Computed values

We ran DFT-r2SCAN on YIr2GaB (space group Cmcm) and found that its ε_2 at 3 eV excluding the intraband (Drude) term is 11 and its ε_2 at 5 eV excluding the intraband (Drude) term is 7.9.
We ran DFT-r2SCAN on InSnO2 (space group R-3m) and found that its ε_2 at 3 eV excluding the intraband (Drude) term is 2.3 and its ε_2 at 5 eV excluding the intraband (Drude) term is 3.2.
When Ca2Au3InAl4 (space group P-4m2) is calculated with DFT-r2SCAN, the ε_2 at 0.5 eV excluding the intraband (Drude) term is 80, the ε_2 at 0.75 eV excluding the intraband (Drude) term is 34, the ε_2 at 1 eV excluding the intraband (Drude) term is 24, the ε_2 at 1.25 eV excluding the intraband (Drude) term is 19, the ε_2 at 1.5 eV excluding the intraband (Drude) term is 15 and the ε_2 at 2 eV excluding the intraband (Drude) term is 13.
When MgCu5Al2 (space group I4_1/amd) is calculated with DFT-r2SCAN, the ε_2 at 0.5 eV excluding the intraband (Drude) term is 32, the ε_2 at 0.75 eV excluding the intraband (Drude) term is 9.2, the ε_2 at 1 eV excluding the intraband (Drude) term is 4.4, the ε_2 at 1.25 eV excluding the intraband (Drude) term is 3.1, the ε_2 at 1.5 eV excluding the intraband (Drude) term is 3.0 and the ε_2 at 2 eV excluding the intraband (Drude) term is 11.